Computed values

Formula; Case; Method; Remark; ¹⁷O QCC (C_Q) [MHz]
reduced-density amorphous InGaZnO4 (ρ = 5.24 g cm⁻³); "O atom (bonded to 2 In and 1 Ga; 3.77 Å from the defect) at an O vacancy (charge +2; the missing O was bonded to 1 Ga and 2 Zn; nearest metals Zn at 1.9 Å, Zn at 2.0 Å, Ga at 2.2 Å, Zn at 3.3 Å and Ga at 3.5 Å)"; HSE06 on r2SCAN geometries; "such values missed their lab check; a learned potential made the glass; the sign means little, as η is near 1"; -3.81